Computed values

PET-MAD-S 1.6+D3(BJ) (machine-learned potential) gives barium platinum selenide (Ba2PtSe) (R-3m, #166) a lowest zone-center optical phonon frequency (negative if imaginary) of 64.91 cm⁻¹.
DFT-LDA gives indium gallium aluminum nitride (In3GaAl2N6) (P3m1, #156) a ΔHf of -0.71 eV/atom.
r²SCAN predicts that A15 V3Al (-0.75% [110] uniaxial strain) has a lowest zone-center optical phonon frequency (negative if imaginary) of -28.05 cm⁻¹.
r²SCAN predicts that Ni3AgAu2In6 (R-3) (+4.5% biaxial strain in the (0001) plane) has a cell volume per atom of 20.9 Å³ per atom.